DFT results

## Zn2HfSiO6 (space group R3)
RPA@r²SCAN results
E_form: -2.6 eV/atom

## Cs2AuBi (space group Cmcm)
r2SCAN meta-GGA results
E_form: -0.6 eV/atom

## PbBi3O7 (space group C2221)
r2SCAN meta-GGA results
E_form: -1.1 eV/atom

## Mo3Pt2Cu3 (space group R32)
HSE06 hybrid DFT results
E_form: 0.2 eV/atom

## BiZnSbO (space group P4/nmm)
LAK results
remark: doubtful: it includes the strain energy of another functional's geometry
E_form: -0.5 eV/atom

## CdNi4Ga3 (space group R-3m)
MACE-MPA-0 (machine-learned potential) results
E_form: -0.3 eV/atom

## Co3Ga (space group Cmcm)
DFT (PBEsol) results
E_form: -0.1 eV/atom

## K2I3Br (space group C2/m)
r2SCAN meta-GGA results
E_form: -1.3 eV/atom

## Bi10Te3 (space group R-3m)
rev-vdW-DF2 results
E_form: -0.1 eV/atom

## Pt2NiSi2 (space group P3m1)
r2SCAN meta-GGA results
E_form: -0.3 eV/atom

## TiGaO3 (space group R3c)
r2SCAN meta-GGA results
E_form: -2.5 eV/atom

## Au3NbSeTe3 (space group R3m)
DFT (PBEsol) results
E_form: -0.2 eV/atom

## ZrWSn2S8 (space group C2/m)
PET-OMAD-S (machine-learned potential) results
E_form: -0.7 eV/atom

## titanite-type CaGe2O5 (space group C2/c)
WC results
remark: doubtful: it includes the strain energy of another functional's geometry
E_form: -2.1 eV/atom

## Y5Ti3N8 (space group R-3m)
DFT-LDA results
remark: doubtful: it includes the strain energy of another functional's geometry
E_form: -2.0 eV/atom

## Zn3SnO (space group Pm-3m)
SevenNet-0 (machine-learned potential) results
E_form: -0.1 eV/atom

## CaLa3Rh2Si2 (space group P1)
HSE06 hybrid DFT results
remark: doubtful: it includes the strain energy of another functional's geometry
E_form: -0.8 eV/atom

## C16H10ZnN4O2 (space group P-1)
MACE-MPA-0+D3(BJ) (machine-learned potential) results
remark: doubtful: it relaxed to a cell whose proportions differ from the given one's by over 8%
E_form: -0.2 eV/atom

## TiGeO4 (space group Cmmm)
DFT-LDA results
E_form: -2.7 eV/atom

## CaCu5-type LaCo5
MACE-MPA-0 (machine-learned potential) results
E_form: 0.0 eV/atom

## Ir5Ge (space group C2/m)
RPA@r²SCAN results
remark: doubtful: it includes the strain energy of another functional's geometry
E_form: 0.0 eV/atom

## RbRhS2 (space group R-3m)
r2SCAN meta-GGA results
E_form: -0.9 eV/atom

## Ge2H6O2S (space group Cmcm)
SevenNet-0 (machine-learned potential) results
remark: doubtful: it includes the strain energy of another functional's geometry
E_form: -0.2 eV/atom

## HfIrAu (space group Cmcm)
r2SCAN meta-GGA results
E_form: -0.7 eV/atom

## Cu3InSb2 (space group Cmcm)
HSE06 hybrid DFT results
remark: doubtful: it includes the strain energy of another functional's geometry
E_form: 0.0 eV/atom

## Co7Rh (space group I4/mmm)
DFT (PBEsol) results
remark: doubtful: it relaxed to a cell whose proportions differ from the given one's by over 8%
E_form: 0.1 eV/atom

## ZrTe3Se (space group Ama2)
SevenNet-l3i5 (machine-learned potential) results
E_form: -0.7 eV/atom

## CuCoC4N4Se4 (space group I-4)
r2SCAN meta-GGA results
remark: doubtful: it includes the strain energy of another functional's geometry
E_form: 0.3 eV/atom

## CuInSb (space group I4mm)
DFT-LDA results
remark: doubtful: it includes the strain energy of another functional's geometry
E_form: 0.2 eV/atom

## V3InO7 (space group P21/m)
PBE+U results
E_form: -2.3 eV/atom

## Sc3GeN (space group Pm-3m)
DFT-LDA results
E_form: -1.4 eV/atom

## Co3CuInBi (space group P3m1)
N12 results
E_form: 0.1 eV/atom